CuZn(SO₄)₂ (P2₁/c, #14) / r2SCAN / atomic volume: 11 Å3/atom
Pb₂SICl (P3m1, #156) / r²SCAN + SOC / spin splitting of the valence band: 28 meV / conduction-band spin splitting: 66 meV / conduction-band spin-splitting constant α: 0.82 eV Å
NbNiCu (P6/mmm) / r2SCAN / shortest Cu–Cu distance: 2.41 Å / shortest Ni–Ni distance: 2.41 Å / shortest Nb–Nb distance: 2.49 Å
Ni₅Pt₇ (Pmmm, #47) / r2SCAN / mean atoms-in-molecules (AIM) charge on Ni: 0.33 e / mean atoms-in-molecules (AIM) charge on Pt: -0.23 e